DFT results

With DFT (PBE), we obtain for rhombohedral Al2Te3 (space group R3) (shear strain of +3% between the [1-100] and [0001] directions) (remark: doubtful) a hole mass (harmonic mean over directions) of 0.479 m_e.
Calculations on trigonal GaIn3Se3S (space group P3m1) with PBEsol+D3 yield a hole mass (harmonic mean over directions) of 0.137 m_e.